{"formula": "CuNaC₂(110) surface", "sg": "No. 123", "case": "10.5 Å slab", "xc": "r2SCAN+rVV10", "conduction band minimum below the vacuum level [eV]": 3.81}